Computed values

Crystal; Method; Remark; AF thermal conductivity at room temperature [W/mK]; 300 K thermal diffusivity [mm²/s]
amorphous Si58Zn33Sr9 oxide; r2SCAN+rVV10; "a learned potential made the glass; this method failed its lab check; its conductivities tend to be low"; 0.639; 0.321
Si0.674N0.326:H glass (5 at.% H, 2.608 g/cc); r2SCAN+rVV10; "a learned potential made the glass; this method failed its lab check; its conductivities tend to be low"; 0.861; 0.455
silicon-nitrogen glass (82 at.% Si and 18 at.% N, 2.577 g/cc); r2SCAN+rVV10; "a learned potential made the glass; this method failed its lab check; its conductivities tend to be low"; 0.807; 0.437
As–Sb–Te glass (32 at.% As, 31 at.% Sb and 37 at.% Te); r2SCAN+rVV10; "a learned potential made the glass; this method failed its lab check; its conductivities tend to be low"; 0.151; 0.120
Hf-Mg-Sr-O-N glass (cation ratio Hf:Mg:Sr = 80:12:8, N/(N+O) = 0.06); r2SCAN+rVV10; "a learned potential made the glass; this method failed its lab check; its conductivities tend to be low"; 0.804; 0.322
amorphous Al54B46 oxide; r2SCAN+rVV10; "a learned potential made the glass; this method failed its lab check; its conductivities tend to be low"; 0.979; 0.459
amorphous As11Ge11Se78; r2SCAN+rVV10; "a learned potential made the glass; this method failed its lab check; its conductivities tend to be low"; 0.131; 0.102
Si-Sr-O-N glass (cation ratio Si:Sr = 95:5, N/(N+O) = 0.48); r2SCAN+rVV10; "a learned potential made the glass; this method failed its lab check; its conductivities tend to be low"; 1.04; 0.548